DFT results

crystal, system, method, remark, "log10 of the rate of crossing the barrier in s⁻¹ (from the gas at 1 Torr, per free site, 400 °C)", "log10 of the rate of crossing the barrier in s⁻¹ (from the gas at 1 Torr, per free site, 600 °C)", "log10 of the rate of crossing the barrier in s⁻¹ (from the gas at 1 Torr, per free site, 800 °C)", "log10 of the rate of crossing the barrier in s⁻¹ (from the gas at 1 Torr, per free site, 1000 °C)"
Cl-covered Si(001)-2×1, "reaction GeH4(g) + Cl* → H* + GeH3Cl(g) (exchange with a surface group; the two bonds swap partners) at a surface Ge atom next to Si, 2.36 nm² cell", transition-state theory on rev-vdW-DF2//r2SCAN+rVV10, not checked against measurements, -6.4, -4.3, -2.9, -1.9